Computed values

r²SCAN gives an O atom (bonded to 2 In, 1 Ga and 1 Zn; 2.44 Å from the defect) at an O vacancy (charge 0; the missing O was bonded to 3 In; nearest metals In at 1.9 Å, In at 2.1 Å, In at 2.4 Å, Ga at 3.3 Å and Ga at 3.6 Å) in low-density non-crystalline InGaZnO$_{4}$ (mass density 4.75 g/cm³) (remark: such values missed their lab check; a learned potential made the glass) a ¹⁷O C_Q of 2.19 MHz and a η$_{Q}$ of 0.38.